DFT results

When In2SbP [No. 122] is calculated with r²SCAN+rVV10, the maximum phonon frequency is 327 1/cm, the zone-center wavenumber νLO of the highest longitudinal mode is 327 1/cm, the mean vibrational frequency is 160 1/cm, the Debye temperature ΘD based on the mean phonon frequency ⟨ω⟩ is 308 K, the largest frequency gap in the phonon band structure is 102 1/cm and the zero-point energy is 29.8 meV per atom. When Ba3Sb2 [No. 164] (calculated at 600 K) is calculated with r²SCAN+rVV10, the cutoff frequency for 50% of the phonon heat transport in 100 nm grains is 35 1/cm and the cutoff frequency for 90% of the phonon heat transport in 100 nm grains is 91 1/cm.